DFT results

K2Hg3Ge2S8 in C2 / HSE06 / electronic permittivity 4.86 / refractive index 2.20 / birefringence 0.262 / reflectance below the gap 0.141 / electronic polarisability 51.5 Å³ per formula unit
Cu1 S1 Sc1 Se2 Sr1 in Cmcm, electrons in the conduction band / r2SCAN + spin-orbit coupling (remark: The undoped crystal's own electrons and holes change the coefficient by 10 μV/K or more up to 10¹⁸ per cm³ at 900 K, and the second set's often at heavier doping and lower temperature too. Those values hang on the gap, and on giving electrons and holes the same relaxation time. r2SCAN usually makes a gap too narrow. HSE06 gives these bands a gap of 1.57 eV) / Seebeck coefficient at 600 K (doping 1e+18 per cm³) -550 μV/K / Seebeck coefficient at 600 K (doping 1e+19 per cm³) -354 μV/K / Seebeck coefficient at 600 K (doping 1e+20 per cm³) -173 μV/K / Seebeck coefficient at 600 K (doping 1e+21 per cm³) -63 μV/K
orthorhombic SBT in Cmc2_1, Bi 4f, reference: bismuth, in space group 166 / r²SCAN / binding energy from the valence band top 156.93 eV / binding energy shift -0.07 eV / initial state part of the shift -1.37 eV / screening part of the shift 1.29 eV
Ca1 Cu3 Fe2 O12 Sb2 in Pn-3 / r2SCAN+U / energy above hull 21 meV/atom / density 6.11 g/cm³ / formation energy with spin-orbit coupling -1.630 eV/atom